Simulation summary

α-alumina [R-3c, no. 167], W on the Al site, spin state with total moment 2 μB for defect charge +1 and 3 μB for defect charge 0 | HSE (remark: a lower state was found; such values missed their lab check) | photoluminescence linewidth at 0 K for recombination of a conduction-band electron with the defect in charge state +1: 0.76 eV | emission FWHM at 0 K for hole capture in charge state 0: 0.74 eV
A-type lanthanum oxide, C on the O site, net magnetization 1 μB (q = +1), 2 μB (q = 0), metastable geometry for q = +1 | DD-r²SCAN (remark: one charge is never the lowest (negative U); a lower electronic state was found; the host also self-traps holes; such values missed their lab check) | emission FWHM at 0 K for hole capture in charge state 0: 0.41 eV
4H-silicon carbide, C-Mg pair (C(Si)–Mg(Si)), Si h site and Si k site, spin polarization 2 μB at q=0, 1 μB at q=-1, metastable atomic arrangement at q=-1 | r²SCAN (remark: the spin is unsure; such values missed their lab check) | photoluminescence linewidth at 0 K for recombination of a conduction-band electron with the defect in charge state 0: 0.36 eV
aluminum nitride, Ag on the Al site, spin state with total moment 1 μB for defect charge -1 and 0 μB for defect charge -2 | DD-r²SCAN (remark: such values missed their lab check) | photoluminescence linewidth at 0 K for recombination of a conduction-band electron with the defect in charge state -1: 0.47 eV
HfZrO4 [Pc], N on O's site, on the O site with 2 Hf + 1 Zr neighbours at a mean 2.11 Å, net spin 1 μB at charge +2 and 0 μB at charge +1, in a metastable form at charge +1 | r²SCAN (remark: such values missed their lab check) | photoluminescence linewidth at 0 K for recombination of a conduction-band electron with the defect in charge state +2: 0.53 eV
monoclinic gallium oxide, Be-vacancy pair (Be(Ga)–v(O)), with the Ga site 4-coordinated by O (⟨d⟩ = 1.84 Å) and the O site 3-coordinated by Ga (⟨d⟩ = 1.91 Å), net spin moment 1 μ_B at q = 0, 0 μ_B at q = -1, q = -1 metastable | HISS (remark: one charge is never the lowest (negative U); the host also self-traps holes; such values missed their lab check) | emission FWHM at 0 K for hole capture in charge state -1: 0.57 eV
α-quartz SiO2 [P3221], S on O's site next to interstitial H, net spin 1 μB at charge +2 and 0 μB at charge +1, in a metastable form at charge +1 | HSE (remark: the same atoms are lower as another defect; the pair isn't bound at some charges; such values missed their lab check) | photoluminescence linewidth at 0 K for recombination of a conduction-band electron with the defect in charge state +2: 0.61 eV
monoclinic hafnium oxide, vacancy-H pair (v(Hf)–H(i)), spin state with total moment 1 μB for defect charge 0 and 0 μB for defect charge -1 | HISS (remark: such values missed their lab check) | photoluminescence linewidth at 0 K for recombination of a conduction-band electron with the defect in charge state 0: 0.61 eV
carbon [Fd-3m, no. 227], N-vacancy pair (N(C)–v(C)), spin state with total moment 1 μB for defect charge 0 and 2 μB for defect charge -1 | HSE (remark: may be a broken-symmetry spin state; such values missed their lab check) | photoluminescence linewidth at 0 K for recombination of a conduction-band electron with the defect in charge state 0: 0.20 eV | emission FWHM at 0 K for hole capture in charge state -1: 0.23 eV
monoclinic zirconia [P21/c, no. 14], Ta on the Zr site, spin state with total moment 0 μB for defect charge +1 and 1 μB for defect charge 0 | r²SCAN (remark: the host also self-traps holes; such values missed their lab check) | emission FWHM at 0 K for hole capture in charge state 0: 0.51 eV